Computed values

Crystal, Symmetry, Case, Theory, Remark, Result, lab value
Pt2CuAl2, No. 156, -, HSE06, -, computed electronic band gap 0.00 eV, -
AgTaCl6, R-3, -, PBEsol, -, average volume per atom 24.1 Å^3/atom, -
NbTa2Mo3, No. 38, -, r2SCAN+SOC, -, computed electronic band gap 0.00 eV, -
FrInSe2, No. 166, -, MS0, -, average volume per atom 31.6 Å^3/atom, -
Pb3Sn2S4Se, No. 160, -1.6% biaxial strain in the (0001) plane, PBEsol, without LO-TO splitting, highest Γ-point phonon frequency 235 cm⁻¹, -
Mn6Bi3SeS2, No. 12, -, optB88-vdW, doubtful: it includes the strain energy of another functional's geometry, formation energy per atom -0.04 eV atom⁻¹, -
TiPtSi, No. 216, -, WC, -, computed electronic band gap 0.89 eV, -
Mo4Cu3Pt, Fmm2, -, HSE06, doubtful: it includes the strain energy of another functional's geometry, formation energy per atom 0.16 eV atom⁻¹, -
CaRhAl, No. 189, -, HSE06, -, formation energy per atom -0.70 eV atom⁻¹, -
B1 calcium oxide, -, +5.4% shear strain between [110] and [001], r2SCAN, -, lowest zone-center optical phonon frequency (negative if imaginary) 278.9 cm⁻¹; mean clamped-ion dielectric constant 3.530; isotropically averaged refractive index n(λ → ∞) 1.879, "unstrained CaO (lime, Fm-3m): refractive index = 1.838 (at 589 nm); unstrained CaO (rock-salt, Fm-3m): electronic permittivity = 3.3"
Bi4Al3GaO12, No. 2, -, r2SCAN+rVV10, -, formation energy per atom -2.17 eV atom⁻¹, -
Mn5Al3, No. 229, -, PBEsol, -, net magnetic moment μ 0.95 μB/atom, -
BaWAs3, No. 12, -, PET-OMAD-S (machine-learned potential), -, average volume per atom 28.0 Å^3/atom, -
GeBi2Te4, No. 166, -, optB88-vdW, -, computed electronic band gap 0.66 eV, band gap = 0.2 eV (0 K)
WGeSi, No. 22, -, PBEsol, -, average volume per atom 14.1 Å^3/atom, -
Ga2Y3N5, No. 160, -, r2SCAN, -, me* 0.18 m₀, -
Mn2OsSi, No. 47, "+2.4% biaxial strain in the (100) plane, other dimensions held", PBEsol, doubtful, average nearest-neighbor distance ⟨dNN⟩ 2.516 angstrom; shortest bond length from Os to its first coordination sphere 2.516 angstrom; maximum distance from Os to its first-shell neighbors 2.552 angstrom, -
HfTi4S4Se6, No. 156, -3.6% uniaxial strain along [1-100], r2SCAN+rVV10, -, "near-Fermi-level density of states (DOS, window half-width ≈ 0.4 eV) 0.273 states/eV per atom", -
In4P3Bi, Amm2, -, PBEsol, -, lowest zone-center optical phonon frequency (negative if imaginary) 15.33 cm⁻¹, -
Ba2Al7Si, P-4m2, -, HSE06, -, "near-Fermi-level density of states (DOS, window half-width ≈ 0.2 eV) 0.168 states/eV per atom", -
TaWSe3S, Pm, -, HSE06+D3(BJ), -, "near-Fermi-level density of states (DOS, window half-width ≈ 0.2 eV) 0.329 states/eV per atom; VRH shear modulus G 52.10 GPa; E_VRH 124.7 GPa; Hill-averaged Poisson ratio 0.197", -
Ba2TaSnO6, No. 123, -, WC, -, average volume per atom 14.4 Å^3/atom, -
NiAg4Cu2, No. 139, -, PBEsol, without LO-TO splitting, highest Γ-point phonon frequency 249 cm⁻¹, -
ScSbSe, No. 129, +1.5% uniaxial strain along [001], PBEsol, without LO-TO splitting, highest Γ-point phonon frequency 259 cm⁻¹, -
NaGaGeO4, No. 82, -, PET-OMAD-S (machine-learned potential), -, average volume per atom 14.4 Å^3/atom, -
Ge2Sn, No. 119, -, r2SCAN, -, ρ_calc 5.457 g/cm³; average nearest-neighbor distance ⟨dNN⟩ 2.572 angstrom; cell length a 4.227 angstrom; lattice parameter c 17.98 angstrom; average Sn-site bond length (4 nearest neighbors) 2.630 angstrom, -
Ga4AlN3As2, No. 44, -, LDA, -, average volume per atom 14.5 Å^3/atom, -
Mg2Zn2S3Se, Pm, "+1.6% uniaxial strain along [010], other dimensions held", r2SCAN0, -, computed smallest direct gap 4.386 eV, -
NbTiMo2, No. 44, -, PET-OMAD-S (machine-learned potential), -, formation energy per atom -0.13 eV atom⁻¹, -
Ti2FeB6, No. 166, -, SCAN, -, "near-Fermi-level density of states (DOS, window half-width ≈ 0.2 eV) 0.325 states/eV per atom; spin polarisation in the vicinity of the Fermi level 50.00 %; max. atomic spin moment ms 3.092 Bohr magnetons", -
Ca2CdZnSe4, No. 38, -, PET-MAD-S 1.6 (machine-learned potential), -, bulk modulus 43 GPa, -
NaLiCdI4, No. 10, -, r2SCAN, -, me* 0.50 m₀, -